When a C atom (in CH3In; bonded to 3 H and In) of reacted InMe3 (split into CH3ClIn (with Cl from the slab, on Si) and C2H6 (with no bond to the surface)) on Si0.5Ge0.5(100)-(2×1), with one Cl on each dimer atom (coverage 0.82 per nm²) is calculated with r2SCAN on r2SCAN+rVV10 geometries (remark: one random arrangement of the alloy; other products may be lower), the Bader charge of C (ground state) is -0.43 e, the Bader charge of C (with the core hole, counting its charge) is -1.19 e and the adsorbate's gain of Bader electrons with the core hole (which overstates the charge transfer) is 0.42.